Ca2TeF2 (space group Fmmm, No. 69) was studied in mBEEF, where its cell volume per atom equals 20.2 Å³/atom.
Substitutional Sb on the S site (site 2 of 3) in Y3CuSiS7 (space group P63, No. 173) (on 1 of 14 sublattice sites) was studied in MACE-MPA-0+D3(BJ) (machine-learned potential), where its substitution energy E_sub equals 3.32 eV.
Within DFT (PBEsol), MnCo2Pb (space group Fm-3m, No. 225) is found to have an a of 6.006 angstrom, a density of 11.65 g/cm^3, a mean nearest-neighbor separation of 2.601 angstrom and an avg. distance from Pb to its 8 NNs of 2.601 angstrom.
Within DFT (PBEsol), Nb3CrC4 (space group Pm-3m, No. 221) is found to have a cell volume per atom of 10.5 Å³/atom.
Within DFT (PBEsol), substitutional Pd on the Cu site (site 1 of 3) in Zr2NiCu3Si4 (space group P-4m2, No. 115) (on 1 of 12 sublattice sites) is found to have an electronic density of states near the Fermi level (within about 0.4 eV) of 0.279 states/eV per atom.
Substitutional Mg on the Zn site in Ag4Zn (space group C2/m, No. 12) (on 1 of 7 sublattice sites) was studied in vdW-DF2, where its electronic density of states near the Fermi level (within about 0.4 eV) equals 0.267 states/eV per atom.
Within DFT (PBEsol), the (10-10) TiNi2 surface (space group P63/mmc, No. 194) (film thickness 4.1 Å) is found to have an E_vac − EF of 4.14 eV.
Sr substituting for Ca in CaCuSb (space group P63/mmc) (1 in 8) was studied in DFT (r2SCAN), where its substitution energy E_sub equals -0.06 eV.
A freestanding sheet of ScInTe3 (space group Cmc21, No. 36) (N = 2 layers) was studied in r2SCAN+rVV10, where its cleaving energy equals 0.27 J m-2.
Substitutional Ag on the Cd site in Cu2CdGeSe4 (space group Pc, No. 7) (on 1 of 4 sublattice sites) was studied in DFT (r2SCAN), where its a equals 6.639 angstrom, its b equals 6.986 angstrom, its c equals 10.33 angstrom, its average distance from the dopant site to its 4 nearest neighbors equals 2.616 angstrom and its relative change in mean atomic volume equals -0.697 %.
the (001) MoIr2 surface (space group I41/amd, No. 141) (film thickness 5.8 Å) was studied in DFT (r2SCAN), where its electronic density of states near the Fermi level (within about 0.2 eV) equals 1.257 states/eV per atom.
Within BLYP, the (101) Ir5InAl4 surface (space group P4/mmm, No. 123) (film thickness 8.8 Å) is found to have an E_vac − EF of 3.39 eV.
Within rVV10, a freestanding sheet of PdNb2S4Se2 (space group C2/m, No. 12) (1 ML) is found to have an electronic density of states near the Fermi level (within about 0.2 eV) of 0.176 states/eV per atom.
Within hybrid DFT (HSE06), the (010) Y4SnTe4 surface (space group C2/m, No. 12) (film thickness 4.3 Å) is found to have an E_vac − E_VBM of 4.75 eV.
Cs2TaI6 (space group Fm-3m) was studied in DFT (LDA), where its cell volume per atom equals 37.7 Å³/atom.
Substitutional Zr on the Al site in L10 MnAl (on 1 of 16 sublattice sites) was studied in PBEsol+DMFT, where its highest long-lived on-site d-electron moment in the paramagnetic (PM) phase equals 2.545 μ_B and its instantaneous d-shell moment (maximum over sites) equals 2.951 μ_B.
Within DFT (r2SCAN), a neutral missing Zr atom in Zr2Sn (space group I4/mcm, No. 140) (Zr-rich environment, 24 atoms per supercell) is found to have a ΔEf of 3.31 eV.
Pd3NiSe8 (space group C2/m, No. 12) was studied in HSE06+D3(BJ), where its calculated electronic band gap equals 0.00 eV.
Within r2SCAN+D3(BJ), ICl (space group Cm, No. 8) is found to have a calculated largest energy gap near the Fermi level of 2.112 eV and a calculated occupied-unoccupied gap of 2.112 eV.
Within DFT (PBEsol), Pb3SSe2 (space group C2/m, No. 12) is found to have a bulk modulus B of 56 GPa.
Cd8SeSTe6 (space group Pm, No. 6) was studied in PET-OMAD-S (machine-learned potential), where its ΔHf equals -0.41 eV per atom.
Substitutional Pb on the In site in YSc3In2N6 (space group P-3m1, No. 164) (on 1 of 8 sublattice sites) was studied in hybrid DFT (HSE06) (remark: doubtful: it includes the strain energy of another functional's geometry), where its substitution energy E_sub equals 3.12 eV.
Ba2ZnBi2 (space group Cmc21, No. 36) was studied in DFT (r2SCAN) (remark: doubtful: the gap is so narrow that the bands may be crossed or inverted), where its calculated electronic band gap equals 0.13 eV.
the (100) LaAu2Ag2 surface (space group I4/mmm, No. 139) (film thickness 4.0 Å) was studied in WC, where its electronic density of states near the Fermi level (within about 0.2 eV) equals 0.792 states/eV per atom.
Within DFT (PBEsol), neutral antisite Ni on the Al sublattice (site 1 of 5) in NiAg4Al5 (space group Pm, No. 6) (40-atom simulation cell) is found to have a mean radial displacement of the defect's first coordination shell (positive outward) of -0.073 angstrom and a largest displacement magnitude among host-lattice atoms of 0.229 angstrom.
Within hybrid DFT (HSE06), the (100) surface of ScRhSi3 (space group Cmmm) (3.9 Å film) is found to have a calculated electronic band gap of 0.00 eV.
Ta7Nb9 (space group Pm-3m, No. 221) was studied in r2SCAN-L, where its electronic density of states near the Fermi level (within about 0.4 eV) equals 1.399 states/eV per atom.
Within PET-OMat-S (machine-learned potential), the (001) TiCo surface (space group Cmcm, No. 63) (film thickness 7.9 Å) is found to have an E_surf of 2.04 J m-2.
TiNbNi2Si4 (space group P4mm, No. 99) was studied in DFT (r2SCAN), where its a equals 3.562 angstrom, its c equals 8.509 angstrom, its density equals 5.700 g/cm^3, its mean nearest-neighbor separation equals 2.439 angstrom and its avg. distance from Ti to its 12 NNs equals 2.708 angstrom.
Ag substituting for Al (4-fold site) in Ca2Al2O5 (space group Ima2) (1 in 8) was studied in DFT (PBEsol) (remark: doubtful), where its net μ_spin per cell equals 0.193 μ_B and its maximum site-projected spin moment equals 0.030 μ_B.
Within DFT (PBEsol), the (311) Mn3Pt surface (space group Pm-3m, No. 221) (film thickness 5.4 Å) (remark: doubtful) is found to have an electronic density of states near the Fermi level (within about 0.2 eV) of 1.164 states/eV per atom, a spin polarisation near the Fermi level of -6.57 % and a maximum site-projected spin moment of 3.664 μ_B.
Substitutional vanadium on the Nb site in NbWMoS6 (space group P3m1, No. 156) (on 1 of 4 sublattice sites) was studied in r2SCAN+D3(BJ), where its substitution energy E_sub equals 0.26 eV.